DFT results

InAl3SbAs3 (space group P3m1), +3% biaxial strain in the (10-10) plane; r²SCAN; min. optical phonon freq. at Γ (imag. as negative): 42.81 cm-1
orthorhombic NaNbS3 (space group #38); GGA-PBEsol; min. optical phonon freq. at Γ (imag. as negative): -41.12 cm-1
trigonal Sr3Li2Mg2P4 (space group #164); PET-OMAD-S (machine-learned potential); min. optical phonon freq. at Γ (imag. as negative): 70.65 cm-1
monoclinic BaLaI5 (space group #15); HSE; min. optical phonon freq. at Γ (imag. as negative): -25.37 cm-1
Cu3Ga2 (space group C2/m); r²SCAN; min. optical phonon freq. at Γ (imag. as negative): 120.1 cm-1
hexagonal YSi2 (space group #191), +1.2% shear strain between [0001] and [1-100]; SevenNet-0 (machine-learned potential); min. optical phonon freq. at Γ (imag. as negative): -49.45 cm-1
trigonal NbTaSi2C4 (space group #156), -2.4% uniaxial strain along [11-20]; PET-OMAD-S (machine-learned potential); min. optical phonon freq. at Γ (imag. as negative): 66.20 cm-1
rhombohedral LiScPb2O6 (space group #146), +1.6% uniaxial strain along [11-20]; r²SCAN; min. optical phonon freq. at Γ (imag. as negative): 121.2 cm-1; direction-averaged optical dielectric constant: 5.608; isotropically averaged refractive index n(λ → ∞): 2.368
monoclinic Sn4AsSbBr2 (space group #10), on the lattice of Pb4AsSbBr2; r²SCAN (remark: doubtful: differences from other cells or methods may come from unequal k-meshes, smearings or other settings); min. optical phonon freq. at Γ (imag. as negative): -42.64 cm-1
trigonal Ti4S5Te3 (space group #156), +1.2% uniaxial strain along [11-20]; rVV10; min. optical phonon freq. at Γ (imag. as negative): 14.11 cm-1
tetragonal TaTiSb (space group #129); PET-MAD-S 1.6 (machine-learned potential); min. optical phonon freq. at Γ (imag. as negative): 42.84 cm-1
trigonal BaMgHg2Al2 (space group #164); BEEF-vdW; min. optical phonon freq. at Γ (imag. as negative): 32.53 cm-1
trigonal InGa3Al2P6 (space group #156); GFN1-xTB (tight binding); min. optical phonon freq. at Γ (imag. as negative): 39.50 cm-1
orthorhombic Y2PdZnAl4 (space group #38); PET-OMat-S (machine-learned potential); min. optical phonon freq. at Γ (imag. as negative): 88.24 cm-1
rhombohedral In2Al5As4P3 (space group #160), +1% biaxial strain in the (0001) plane; r²SCAN; min. optical phonon freq. at Γ (imag. as negative): 35.85 cm-1; direction-averaged optical dielectric constant: 8.564; isotropically averaged refractive index n(λ → ∞): 2.926
rhombohedral GaAl3BAs5 (space group #160); GGA-PBEsol; min. optical phonon freq. at Γ (imag. as negative): 47.54 cm-1